crystal  space group  system  functional  ΔE$_{sub}$ [eV]
In$_4$NP$_2$As  Pm  Se$_\text{As}$, substituted fraction x = 1/4  PBEsol  -1.00
Ge$_5$Si  P$\bar{1}$  Ga$_\text{Ge}$ (site 5 of 5), substituted fraction x = 1/20  PBEsol  0.25